First-principles data

We ran HSE06 on an intermetallic Ag3Al(100) slab [C2/m] (10.0 Å film) and found that its density of states within about 0.2 eV of the Fermi level is 0.240 states/eV per atom.
When intermetallic VFeNiZn3 [I4/mmm] is calculated with SevenNet-l3i5 (machine-learned potential), the volume is 12.8 Å³ per atom.